First-principles data

We ran PET-OMAD-S (machine-learned potential) on Sr₂Al₂Si₂P₃N₃ (P1) and found that its energy of formation is -0.9 eV/atom.
We ran rSCAN on RhIr₂Al₃ (P4/mmm) (remark: doubtful: it includes the strain energy of another functional's geometry) and found that its energy of formation is -1.1 eV/atom.
We ran r2SCAN+SOC on Li2SnGeSe2S2 (Fmm2) and found that its energy of formation is -0.8 eV/atom.
We ran MACE-MPA-0 (machine-learned potential) on CaSe₃ (Aea2) and found that its energy of formation is -0.9 eV/atom.
When InYAuAg (F4̄3m) is calculated with LDA, the energy of formation is -0.6 eV/atom.
We ran PBEsol on SrB₂SiS₆ (P1) and found that its energy of formation is -0.9 eV/atom.
We ran RPA@r2SCAN on TiCuAl₂ (P4/mmm) and found that its energy of formation is -0.4 eV/atom.
We ran r2SCAN+D3(BJ) on Ag2In2TeSe3 (C2) and found that its energy of formation is -0.5 eV/atom.